At the DD-PBE0 on HSE06 geometries level, a nearest-neighbor Ge_Al–Cl_O pair in alpha-Al₂O₃ [R3̄c] (charge -1, spin 1/2, about C1 symmetry, nucleus: Al with 6 O at 1.87 to 2.06 Å, 2.82 Å from the atom with the most spin) (remark: the isotropic part lacks core polarization) shows an isotropic ²⁷Al HFCC of 41.3 MHz and an axial part b of the aluminum-27 hyperfine interaction (A∥ = A_iso + 2b) of 5.70 MHz.
At the DD-PBE0 on HSE06 geometries level, a nearest-neighbor Li_Al–Li_Al pair in AlN (charge -1, spin 1/2, about C1 symmetry, nucleus: Al with 4 N at 1.85 to 1.95 Å, 1.95 Å from the atom with the most spin) (remark: the ground state is unsure; the isotropic part lacks core polarization) shows an isotropic ²⁷Al HFCC of -8.82 MHz and an axial part b of the aluminum-27 hyperfine interaction (A∥ = A_iso + 2b) of 1.95 MHz.